First-principles data

Formula	System	Method	Remark	¹¹⁵In Fermi contact hyperfine coupling [MHz]	Principal value of A(¹¹⁵In) with the smallest magnitude [MHz]	Middle eigenvalue of the In-115 hyperfine matrix (ordered by magnitude) [MHz]	¹¹⁵In hyperfine coupling tensor principal component (largest in magnitude) [MHz]
InGaZnO₄ quenched into the amorphous state at 3 K ps⁻¹	In atom (neighbours O at 2.04, 2.06, 2.13, 2.17 and 2.27 Å; nearest metal Zn at 3.05 Å; 3.22 Å from the defect) at an O vacancy (charge +1; the missing O was bonded to 1 In and 2 Ga; nearest metals Ga at 1.8 Å, Ga at 2.0 Å, In at 2.5 Å, In at 3.2 Å and Ga at 3.7 Å)	HSE06 on r²SCAN geometries	not checked against measurements; a learned potential made the glass; this method's Ga and In couplings were 30 to 70% too small in two measured radicals; the isotropic part lacks core polarization; this form is never the stable one in HSE06	-37.6	-36.3	-36.7	-39.7